{"formula": "O6 Si2 Ti1", "sg": "C2", "xc": "PBEsol", "d_min(O–first shell) [Å]": 1.626, "longest O bond length in the first coordination shell [Å]": 1.807}